| crystal | space group | method | result |
|---|---|---|---|
| potassium plutonium nitride KPuN2 | R-3m | r2SCAN | imaginary part of the interband dielectric function at 0.5 eV 8.9; imaginary part of the interband dielectric function at 0.75 eV 12; imaginary part of the interband dielectric function at 1 eV 13; imaginary part of the interband dielectric function at 1.25 eV 5.4; imaginary part of the interband dielectric function at 1.5 eV 2.9; imaginary part of the interband dielectric function at 2 eV 2.2 |
| potassium lithium zirconium oxide K2Li14Zr3O14 | Immm | r2SCAN + spin-orbit coupling | valence-band spin splitting 0.00 meV; spin-splitting parameter α of the valence band 0.00 eV Å; conduction band spin-splitting energy 0.00 meV; spin-splitting strength α in the conduction band 0.00 eV Å |
| Mo12Ge3Si | Pmmm | r2SCAN | average volume per atom 14.9 Å³/atom |
| cesium cerium yttrium sulfide Cs2CeY2S6 | C2/m | r2SCAN+rVV10 | S 3p orbital occupancy per atom 4.8; occupied S 3p band center relative to the valence band maximum -1.16 eV |